Computed values

compound  space group  case  theory  remark  result
Sc-doped Σ5 (001) twist grain boundary of bcc Mo  -  substitutional (Mo replaced), solute loading 2.01 atoms per nm²  r2SCAN  -  min. Sc-Mo interatomic distance, d_min 2.77 angstrom; Bader charge of the Sc solute 1.43 e; expansion normal to the boundary relative to the clean boundary 0.09 angstrom
hafnon (HfSiO₄)  -  nitrogen–silicon complex (N_O–Si_Hf), charge -2, spin 1/2, about C1 symmetry, nucleus: N with 2 Si at 1.65 to 1.68 Å and 1 Hf at 2.15 Å, part of the defect, 1.68 Å from the atom with the most spin  HSE06  -  nitrogen-14 hyperfine interaction tensor eigenvalue closest to zero 20.1 MHz; ¹⁴N principal hyperfine coupling constant (middle by magnitude) 20.4 MHz; largest-magnitude principal value of the ¹⁴N hyperfine tensor 30.9 MHz; core-polarization contribution to the ¹⁴N isotropic hyperfine coupling constant -2.96 MHz
F penetration into CoSi₂(110) (Co/Si termination)  -  F_ads → F_sub for the weakest-bound of 4 adatoms per cell (4.9 atoms nm⁻²), minimum-energy sites, subsurface site taken within the first 2.15 Å, coadsorbates staying on the surface  RPBE + harmonic transition-state theory on rescaled rev-vdW-DF2 geometries and vibrations  not checked against measurements  log10 k (k in s⁻¹) at 200 °C -32.7; log10 k (k in s⁻¹) at 300 °C -24.8; log10 k (k in s⁻¹) at 400 °C -19.3
α-quartz SiO2(10-10) with 7.6 vicinal silanols per nm²  -  ordered monolayer of the silanetriol C10H7F17O3Si (O-H* + R-Si(OH)3 → O-Si(OH)2R* + H2O, R = 1H,1H,2H,2H-perfluorodecyl), coverage 3.82 molecules nm⁻², 1 per surface cell  rev-vdW-DF2  this kind of calculation missed its lab check; such changes were mostly too negative; the silanes aren't cross-linked  work function shift relative to the uncoated surface, from the vacuum potential step in the absence of band bending 2.05 eV
3C-SiC  -  boron–carbon complex (B_Si–C_Si), 3C polytype, charge 0, spin 1/2, about Cs symmetry, nucleus: Si with 4 C at 1.87 to 1.91 Å, 1.91 Å from the atom with the most spin, mean of 2 alike  DD-PBE0 on HSE06 geometries  -  site spin magnetisation (Voronoi-cell integration) 0.009 electrons
interstitial H near the interface of Al2O3 on In0.5Ga0.5As(110)  -  8.0 Å into the In0.5Ga0.5As from interface 2, the lower (110) face of In0.5Ga0.5As against Al2O3, bonded to 1 As at charge +1, bonded to 1 Ga at charge -1  HISS  one site in one model; a metastable level in HSE06; its depth differs with its charge; the same calculation in HSE06 missed its lab check  trap energy ET − EV for the 0/-1 transition, with respect to the In₀.₅Ga₀.₅As valence band 0.36 eV
ZrS₂-supported ZrSSe layer (S-Zr-Se upward) in AbC BaC registry  -  stacking listed bottom to top, anions in uppercase, layers strained to a common in-plane lattice constant  r²SCAN+rVV10  not checked against measurements  total energy relative to the AbC AcB stacking -0.81 meV per unit cell; interlayer spacing d (between the facing atomic planes) 3.067 angstrom; potential step (top vacuum minus bottom vacuum) -68.1 mV; interlayer shear frequency ωS in the rigid-layer model 15.5 1/cm; LB mode frequency (rigid-layer approximation) 36.3 1/cm; interlayer electron transfer (bottom to top) 0.31 ×10¹² cm⁻²
interstitial Cl near the interface of HfO2/SiO2 on Si(001) (model 2)  -  1.7 Å into the amorphous SiO2 from interface 4, the lower (001) face of Si against SiO2, bonded to 1 Si at charge +1, bonded to 1 Hf + 1 Si at charge -1  HISS  one site in one model; its rebonding leaves an atom further out short of a bond; its depth differs with its charge; the same calculation in HSE06 missed its lab check  E(0/-1) − EV, with EV of Si 0.96 eV
O vacancy near the amorphous Al₂O₃/β-Ga₂O₃(-201) interface  -  distance to interface 1 = 3.4 Å, in a-Al₂O₃, Al coordination number 3  r2SCAN  one site in one model; a metastable level in HSE06; the same calculation in HSE06 missed its lab check  (+1/0) trap energy level above the β-Ga₂O₃ valence band (ET − EV) 2.86 eV
HfF₄(100) with a single HfF₄ unit added  -  reaction Hf(HCOO)* + F* + HCOOH(g) → Hf(HCOO)2* + HF(g) at the added Hf atom (originally bonded to 6 F), surface unit cell of 1.52 nm²  r²SCAN+rVV10  not checked against measurements  reaction energy ΔE for taking up the ligand -0.61 eV
decomposition of surface-bound CH₄ to surface-bound CH₃ and H on Si-terminated NbSi₂(10-12) bearing a CH₃ precoverage of 7.8 per nm²  -  1.53 nm² surface supercell  RPBE//rev-vdW-DF2  not checked against measurements; the surface itself rearranges; the layer rearranges into a higher form than its reference, and a lower one may exist; may include a further rebuilding of the surface  energy of reaction with all species adsorbed separately 0.73 eV
GaN  -  platinum substitutional on gallium (Pt_Ga), charge -1, spin 1, about C3v symmetry, nucleus: N with 3 Ga at 1.90 Å and 1 Pt at 2.09 Å, 2.09 Å from the atom with the most spin  HSE06  -  nitrogen-14 hyperfine interaction tensor eigenvalue closest to zero 1.37 MHz; ¹⁴N principal hyperfine coupling constant (middle by magnitude) 1.37 MHz; largest-magnitude principal value of the ¹⁴N hyperfine tensor -3.60 MHz; core-polarization contribution to the ¹⁴N isotropic hyperfine coupling constant -1.27 MHz
amorphous In-Ga-O with In:Ga = 1:1  -  In atom (neighbours O at 2.08, 2.08, 2.10, 2.14 and 2.28 Å; nearest metal In at 3.03 Å; 2.28 Å from the defect) at an O vacancy (charge +2; the missing O was bonded to 1 In and 2 Ga; nearest metals Ga at 2.1 Å, In at 2.3 Å, Ga at 2.4 Å, Ga at 3.0 Å and In at 3.5 Å)  LAK on r²SCAN geometries  such values missed their lab check, which had only other elements; a learned potential made the glass  ¹¹⁵In NQCC (C_Q) 290 MHz; quadrupole asymmetry parameter η 0.35
ZrO₂  P4₂/nmc  cleavage on the (001) plane, tetragonal phase, oxygen-terminated faces on both sides of a cut between planes 0.56 Å apart  HSE06 on r²SCAN geometries  not checked against measurements  Griffith work of fracture after relaxation in a 1×1 in-plane cell (both fracture surfaces together) 2.55 J/m2
LaF3(0001)  -  ligand transfer F* + Ga(CH3)3 → CH3* + GaF(CH3)2, which hands CH3 to a top La atom (originally bonded to 9 F), 1.33 nm² cell  RPBE//r²SCAN+rVV10  r2SCAN+rVV10 missed its lab check on barriers; a higher saddle may lie on the way; a lower path may exist  ΔE‡ relative to the adsorbed state 1.64 eV; transition-state energy relative to the separated reactants 1.86 eV; activation energy of the reverse reaction, measured from the adsorbed products 0.12 eV
germanium on the silicon site near the Si₄O₅N₂/silicon(001) interface  -  1.4 Å into the amorphous Si4O5N2 from interface 2, at a site bonded to 1 N + 3 O, Fermi level at the VBM of Si, against Ge and Si  HSE06  one site in one model; not checked against measurements  E_form(q = 0) 3.34 eV